DFT results

At the r2SCAN meta-GGA level, an arsenic atom occupying a tin lattice site (5-fold site) in triclinic Ba3Au8Sn3 intermetallic (space group #2) (1 out of 6) shows an a of 4.727 Å, a cell parameter along the b axis of 9.340 Å, a cell length c of 9.359 Å and a relative change in volume per atom of -0.840 %. At the r2SCAN meta-GGA level, AgAuAl2O4 (space group P-6m2) shows an a of 2.889 Å and a cell length c of 12.24 Å. According to r2SCAN meta-GGA, tetragonal Ca2Cu4ZnGe3 (calcium copper zinc germanide) (space group #115) has an a of 4.124 Å and a cell length c of 10.04 Å. According to r2SCAN meta-GGA, a gold atom occupying a cadmium lattice site (site 2 of 2) in monoclinic Mg3Cd2HgS6 (magnesium cadmium mercury sulfide) (space group #8) (1 out of 6) has an a of 13.56 Å, a cell parameter along the b axis of 4.109 Å, a cell length c of 11.30 Å, an average of the 4 shortest interatomic distances from the doping site of 2.522 Å and a relative change in volume per atom of -0.798 %.